{"formula": "L21 ErAu2In", "xc": "DFT (r2SCAN)", "frequency-pressure slope of the highest phonon mode [cm-1/GPa]": 2.6, "mode Grüneisen parameter γ of the highest optical phonon": 2.40, "minimum Grüneisen coefficient of vibrational modes with wavenumbers of at least 50 cm-1": 2.4, "modulus of volume elasticity [GPa]": 107}
{"formula": "TiTa5Ir2", "sg": "No. 115", "xc": "PBEsol with spin–orbit coupling", "ρ(300 K) [μΩ cm]": 26.0}
{"formula": "Nb2Co2InSb", "sg": "I-42d", "case": "holes", "xc": "r2SCAN with spin–orbit coupling", "remark": "The undoped crystal's own electrons and holes change the coefficient by 10 μV/K or more up to 10¹⁹ per cm³ at 900 K, and the second set's often at heavier doping and lower temperature too. Those values hang on the gap, and on giving electrons and holes the same relaxation time. HSE06 gives these bands a gap of 0.89 eV", "max. power factor/τ (T = 300 K) [×10¹⁰ W/(m K² s)]": 8.8, "max. power factor/τ (T = 600 K) [×10¹⁰ W/(m K² s)]": 28, "max. power factor/τ (T = 900 K) [×10¹⁰ W/(m K² s)]": 45}
{"formula": "Cu2CdSiTe2Se2", "sg": "No. 42", "xc": "r2SCAN+rVV10", "maximum phonon frequency [cm⁻¹]": 392, "maximum ωLO(Γ) [cm⁻¹]": 392, "average phonon frequency [cm⁻¹]": 152, "Debye temperature from the mean phonon frequency [K]": 291, "largest gap in the vibrational density of states (VDOS) [cm⁻¹]": 153, "energy of zero-point lattice vibrations [meV/atom]": 28.2}
{"formula": "lithium peroxide", "sg": "No. 189", "case": "temp. 300 K", "xc": "DFT (r2SCAN)", "cutoff frequency for 50% of the phonon heat transport in 100 nm grains [cm⁻¹]": 159, "cutoff frequency for 90% of the phonon heat transport in 100 nm grains [cm⁻¹]": 294}
{"formula": "zinc silicon nitride", "sg": "No. 122", "xc": "DFT (r2SCAN)", "phonon free energy at 50 K [meV/atom]": 93, "phonon free energy at 100 K [meV/atom]": 93, "phonon free energy at 200 K [meV/atom]": 87, "phonon free energy at 298 K [meV/atom]": 76, "phonon free energy at 600 K [meV/atom]": 12, "phonon free energy at 1000 K [meV/atom]": -124}
{"formula": "ZnMnO2", "sg": "No. 122", "case": "temp. 300 K", "xc": "r2SCAN+U", "cutoff frequency for 50% of the phonon heat transport in 100 nm grains [cm⁻¹]": 88, "cutoff frequency for 90% of the phonon heat transport in 100 nm grains [cm⁻¹]": 184}
{"formula": "CsPdCl3", "sg": "No. 72", "xc": "r2SCAN+rVV10", "rms displacement of Cl along the a axis at 298 K [angstrom]": 0.131, "u_rms(Cl) along b at 298 K [angstrom]": 0.146, "rms displacement of Cl along c at 298 K [angstrom]": 0.295}